{"formula": "Pd2Cu3", "sg": "C2/m, No. 12", "xc": "HSE", "E_f [eV atom⁻¹]": -0.18}
{"formula": "AgCuZnAl", "sg": "F-43m, No. 216", "xc": "r²SCAN", "E_f [eV atom⁻¹]": -0.05}
{"formula": "ordered GaP0.8Sb0.2", "sg": "R3m, No. 160", "xc": "WC", "remark": "doubtful: it includes the strain energy of another functional's geometry", "E_f [eV atom⁻¹]": -0.29}
{"formula": "BaAlInO4", "sg": "P6_3, No. 173", "xc": "PBEsol+D3(BJ)", "E_f [eV atom⁻¹]": -2.49}
{"formula": "CuAuAg4", "sg": "C2/m, No. 12", "xc": "LDA", "E_f [eV atom⁻¹]": 0.04}
{"formula": "A15 Nb3Pt", "sg": "Pm-3n", "xc": "r²SCAN+rVV10", "E_f [eV atom⁻¹]": -0.43}
{"formula": "ordered Ta0.5Nb0.5As0.5Sb0.5", "sg": "Pc, No. 7", "xc": "PET-OMAD-S (machine-learned potential)", "E_f [eV atom⁻¹]": -0.34}
{"formula": "ordered CsAgSe0.5Te0.5", "sg": "P4mm, No. 99", "xc": "SevenNet-0 (machine-learned potential)", "E_f [eV atom⁻¹]": -0.67}
{"formula": "I8Br3Cl", "sg": "P1, No. 1", "xc": "rVV10", "E_f [eV atom⁻¹]": -0.49}
{"formula": "ordered ZnTe0.75Se0.25", "sg": "Amm2, No. 38", "xc": "LDA", "remark": "doubtful: it includes the strain energy of another functional's geometry", "E_f [eV atom⁻¹]": -0.36}
{"formula": "AgGa2Zn5", "sg": "I4/mmm, No. 139", "xc": "HSE", "E_f [eV atom⁻¹]": 0.03}
{"formula": "Zr4AuAg", "sg": "P4/mmm", "xc": "HSE", "E_f [eV atom⁻¹]": -0.28}